1. VO [R-3m], initial space group R-3m: DFT-LDA computed E_gap 0.0 eV
2. SrHOBr [P63mc]: TASK directionally averaged hole effective mass (harmonic mean) 1.661 m₀